Simulation summary

compound, symmetry, system, theory, remark, result
zinc-blende Si0.5Ge0.5, -, "nearest-neighbor B_Ge–V_Si pair, an ordered alloy, charge 0, spin 1/2, about Cs symmetry, nucleus: Si with 4 Ge at 2.40 to 2.41 Å, 6.06 Å from the atom with the most spin", PBEsol on HSE06 geometries, -, Voronoi atomic spin population ρ 0.014 electrons
Si-I, -, "nearest-neighbor Zn_Si–O_i pair, charge -1, spin 1/2, about Cs symmetry, nucleus: Si with 4 Si at 2.32 to 2.37 Å, 2.32 Å from the atom with the most spin, mean of 2 alike", DD-PBE0 on HSE06 geometries, -, Voronoi atomic spin population ρ 0.032 electrons
monoclinic HfO2, P21/c, "interstitial W, charge +3, spin 1/2, about C1 symmetry, nucleus: Hf with 7 O at 2.07 to 2.21 Å, 2.85 Å from the atom with the most spin", HSE06 hybrid DFT, -, Voronoi atomic spin population ρ 0.083 electrons; net p-electron spin within the atom's projector augmented-wave sphere 0.002 electrons; integrated d spin density inside the atomic PAW sphere 0.059 electrons
beta-Si3N4, P63/m, "interstitial O, charge -1, spin 1/2, about Cs symmetry, nucleus: Si with 4 N at 1.72 to 1.74 Å, 2.82 Å from the atom with the most spin, mean of 2 alike", PBEsol on HSE06 geometries, this charge is never the stable one, Voronoi atomic spin population ρ 0.001 electrons
cubic diamond (C), -, "V_C defect, charge -2, spin 1, about C3v symmetry, nucleus: C with 4 C at 1.54 to 1.55 Å, 2.45 Å from the atom with the most spin, mean of 6 alike", r²SCAN on HSE06 geometries, -, Voronoi atomic spin population ρ 0.030 electrons
zinc-blende InP, "F-43m, No. 216", "V_P defect, charge +2, spin 1/2, about C3v symmetry, nucleus: P with 4 In at 2.51 to 2.59 Å, 2.51 Å from the atom with the most spin, mean of 6 alike", PBEsol on HSE06 geometries, this charge is never the stable one, Voronoi atomic spin population ρ 0.016 electrons
sinoite (Si2N2O), -, "C_N defect, charge 0, spin 1/2, about C1 symmetry, nucleus: Si with 1 O at 1.62 Å and 3 N at 1.71 to 1.73 Å, 4.42 Å from the atom with the most spin", DD-PBE0 on HSE06 geometries, -, Voronoi atomic spin population ρ 0.002 electrons
HfSiO4, "I4_1/amd, No. 141", "nearest-neighbor V_O–V_Si pair, charge -1, spin 1/2, about C1 symmetry, nucleus: Si with 4 O at 1.62 to 1.63 Å, 5.46 Å from the atom with the most spin", DD-PBE0 on HSE06 geometries, this charge is never the stable one, Voronoi atomic spin population ρ 0.000 electrons